Calculated properties

titanium monosilicide (TiSi) (Cmmm, no. 65), (010) facet, 14.6 Å thick; PBE; vacuum work function: 3.55 eV
hexagonal InGaO3 (P63/mmc), (10-10) surface, 8.6 Å film; PBE+D3(BJ) (remark: doubtful: it includes the strain energy of another functional's geometry); surface energy per unit area: 1.20 J m-2
yttrium monoaluminate (YAlO3) (Imma, no. 74), neutral missing Y atom, 40 atoms per supercell; HSE06+D3(BJ)-ATM; calculated largest Eg near the Fermi energy: 4.482 eV; calculated energy gap between occupied and unoccupied states: 0.485 eV; total spin moment ms of the cell: 3 μ_B; highest spin moment of any atom: 0.704 μ_B
Sc2In2GaN5 (R3m), neutral N interstitial, 30-atom cell; PBEsol; maximum atomic displacement in the host lattice: 0.607 Å
ordered Ba4BiAs0.5P0.5 (Amm2, no. 38); LDA; N(E) within ~0.4 eV of EF: 0.617 states/eV per atom
VWMoSi6 (Fmm2, no. 42), neutral missing Si atom (next to 1 Mo, 5 Si, 3 V and 1 W), 27 atoms per supercell; PBE (remark: doubtful: the average over energy may be far from the value at the Fermi level itself, and can even change the other way); N(E) within ~0.4 eV of EF: 0.463 states/eV per atom
WSiGe (Cmmm, no. 65), substitutional As impurity at the Si site, 1/12 substitution; PBE (remark: doubtful: it includes the strain energy of another functional's geometry); ΔE_sub: 0.99 eV
WAl12 (Im-3, no. 204), substitutional Ge impurity at the Al site, 1/24 substitution; rSCAN; N(E) within ~0.4 eV of EF: 0.287 states/eV per atom
Zr2TaNbN4 (Pmm2), Bi substituting for Nb, 1 in 4; LDA; N(E) within ~0.4 eV of EF: 0.346 states/eV per atom
ordered Ge1.25Si0.75C (Pm, no. 6); PBE; unit-cell edge length a: 6.093 Å; unit-cell parameter b: 3.472 Å; lattice constant c: 8.549 Å
In3PAs2 (Imm2), (010) surface, 19.0 Å film; LDA; ⟨dNN⟩: 2.546 Å; height difference between the highest and lowest nuclei in the film: 17.36 Å; separation of the closest pair of atoms: 2.495 Å
PtNiSi2 (Pmn21, no. 31), (010) facet, 10.8 Å thick; PBE; vacuum work function: 4.86 eV